At the r²SCAN level, an O atom (bonded to 2 In, 1 Ga and 1 Zn; to 2 In and 2 Ga without the defect; 2.80 Å from the defect) at an O vacancy with one H 2.3 Å away (charge -1; as H on metal; the missing O was bonded to 1 In and 2 Ga; the metals nearest to the vacant site are Ga at 1.5 Å, Zn at 1.6 Å, Zn at 2.3 Å, Ga at 2.5 Å and Ga at 3.0 Å) in amorphous InGaZnO4 (remark: not checked against measurements; a learned potential made the glass; metals trap two of the electrons, and in HSE06 such forms are almost never as stable as charge +1; without the cell's charged background, about 0.2 eV higher per unit of positive charge; with the core hole its sign may differ) shows an O 1s binding energy shift in the initial-state approximation, relative to the O mean in the pristine film of 0.42 eV and an O 1s binding energy shift in the initial-state approximation, relative to the same atom without the defect of 0.43 eV.
At the r²SCAN level, Ni_i in amorphous HfSiO4 (charge -1, Fermi level at the gap centre, ⟨lowest-energy site⟩ averaged over the simulation cells) (remark: not checked against measurements; a learned potential made the glass) shows a solution energy with bulk nickel as the reference state of 3.59 eV and a solution energy referenced to the isolated Ni atom of -1.00 eV.